DFT results

intermetallic MoRu4Co3 [Cmm2], Mo_{Co}^{0} (site 2 of 2), simulation box of 32 atoms; r2SCAN; density of states N(E) averaged over approximately EF ± 0.4 eV 0.938 states/eV per atom; spin polarization near the Fermi level -8.36 %; largest local spin magnetic moment μ_spin 1.502 μB
monoclinic strontium orthosilicate; r2SCAN; calculated largest gap near EF 5.373 eV; calculated E_LUMO − E_HOMO 5.373 eV
SrZnCl4 [I41/a]; HSE06; calculated Eg (direct) 5.910 eV
hafnium zirconium nitride HfZr5N6 [P-62m]; r2SCAN; density ρ 7.562 g cm⁻³; ⟨dNN⟩ 2.201 angstrom; a-axis length 5.464 angstrom; lattice parameter c 6.103 angstrom; mean nearest-neighbour (NN) distance of zirconium for a coordination number of 3 2.246 angstrom; mean nearest-neighbour (NN) distance of hafnium for a coordination number of 3 2.138 angstrom
intermetallic Ba5Sr2(11-20) slab [R-3m], t_film = 6.8 Å; SevenNet-0 (machine-learned potential); surface formation energy 0.05 J m⁻²
francium lutetium silver bromide Fr2LuAgBr6 [Fm-3m], H_{i}^{0}, simulation box of 30 atoms; GAM (remark: doubtful: differences from other cells or methods may come from unequal k-meshes, smearings or other settings); largest local spin magnetic moment μ_spin 0.353 μB
potassium rhenium chloride KReCl6 [Fm-3m]; PBEsol; mean atomic volume 39.2 Å3/atom
strontium rhodium arsenide SrRhAs [P63/mmc], V_{As}^{0}, simulation box of 24 atoms; PBEsol; density of states N(E) averaged over approximately EF ± 0.4 eV 0.719 states/eV per atom
Sr2YSbO6 [R-3]; HSE06; calculated Eg (direct) 5.973 eV
HfSrB2C2 [P-3m1], V_{Sr}^{0}, 24-atom host supercell, chemical potentials taken from the elemental phases; PBEsol; defect formation energy -1.13 eV
barium gallium germanide BaGa2Ge2 [I4/mmm], (100) surface plane, t_film = 17.8 Å; r2SCAN; surface formation energy 0.51 J m⁻²
intermetallic Sc4AgZn2Al [R-3m], V_{Zn}^{0}, simulation box of 32 atoms; r2SCAN; density of states N(E) averaged over approximately EF ± 0.4 eV 0.744 states/eV per atom
barium palladium antimonide BaPd2Sb2 [P4/nmm], (100) surface plane, t_film = 9.4 Å; HSE06; density of states N(E) averaged over approximately EF ± 0.2 eV 0.392 states/eV per atom
potassium hydrogen sulfide(11-20) slab [R3m], t_film = 12.3 Å; HSE06; calculated band gap 4.07 eV
CdSbP(100) slab [C2], t_film = 6.6 Å; HSE06; surface formation energy 0.60 J m⁻²
Ti5V8 [R-3m]; r2SCAN; a-axis length 4.850 angstrom; lattice parameter c 28.41 angstrom